[PBEsol] SrLa2ZrO6 [R3], neutral antisite Sr on the La sublattice (site 1 of 2), 70-atom cell, μi = μi(pure element): formation enthalpy = 3.69 eV
[r2SCAN] PtAgBi2O6 [R3], neutral H interstitial defect, 30-atom cell, μi = μi(pure element) (remark: doubtful: it includes the strain energy of another functional's geometry): formation enthalpy = -1.07 eV
[HSE06] ScMoB2 [Amm2], neutral antisite Sc on the Mo sublattice, 28-atom cell, μi = μi(pure element) (remark: doubtful: it includes the strain energy of another functional's geometry): formation enthalpy = 0.50 eV
[r2SCAN+D3(BJ)] Hf2Zr2Se5Te3 [P3m1], neutral Se-site vacancy (site 5 of 5), 36-atom cell, μi = μi(pure element): formation enthalpy = 4.28 eV